Calculated properties

Compound & Space group & System & Theory & Result \\
\hline
SrCd4Ge3 & P4/mmm & - & HSE12s+SOC & near-Fermi-level density of states (DOS, window half-width ≈ 0.2 eV) 0.163 states/eV per atom \\
Sn$_{5}$SSe$_{4}$ & C2/m & - & PBEsol & cell volume per atom 25.8 Å³ per atom \\
InGa4AlN6 & P3 & -1% uniaxial strain along [0001] & r²SCAN+D3(BJ) & cell volume per atom 11.9 Å³ per atom \\
TiSeS4 & P2/m & -3.6% biaxial strain in the (100) plane & LDA & computed bandgap energy 0.44 eV \\